Simulation summary

Within PBEsol, the (11-20) surface of NaNdSe2 (space group R-3m) (8.4 Å film) is found to have a calculated band gap of 0.3 eV.
Within r²SCAN-L, a neutral selenium vacancy defect in LaSrTeSe (space group R3m, No. 160) (28 atoms per supercell) is found to have a density of states within about 0.4 eV of the Fermi level of 0.545 states/eV per atom.
Within r²SCAN, an aluminum-for-platinum substitution in AgPtZr4 (space group P4/mmm, No. 123) (site fraction 1/4) is found to have a substitution energy of 1.9 eV.
Within r²SCAN, TiMnFeAl (space group F-43m) (remark: doubtful) is found to have a net moment of 1.0 μB/atom.
A neutral Te vacancy in Zr3Te2 (space group I4/mmm) (25-atom cell) was studied in HSE06+D3(BJ), where its density of states within about 0.4 eV of the Fermi level equals 0.461 states/eV per atom.
Sr2PdCuAs2 (space group Amm2) was studied in PBEsol, where its density of states within about 0.4 eV of the Fermi level equals 0.317 states/eV per atom.
Within r²SCAN-L, a nanosheet of NiPd3Se8 (space group C2/m, No. 12) (1 layer thick) is found to have an electron affinity of 4.8 eV.
Pb2BeMgAs4 (space group I-4, No. 82) was studied in HSE06, where its hole mass (harmonic mean over directions) equals 0.095 m_e.